First-principles data

Q: What does DFT-r2SCAN give for substitutional F on the O site in monoclinic hafnia (space group P21/c, No. 14) (O_3c site, charge state q = -1)?
A: The distance between F and its nearest Hf neighbour is 2.10 Å, the F–Hf distance to the 2nd nearest Hf atom is 2.18 Å, the F–Hf distance (3rd nearest Hf atom) is 2.25 Å, the distance between F and its nearest O neighbour is 2.50 Å and the F–O distance to the 2nd nearest O atom is 2.56 Å.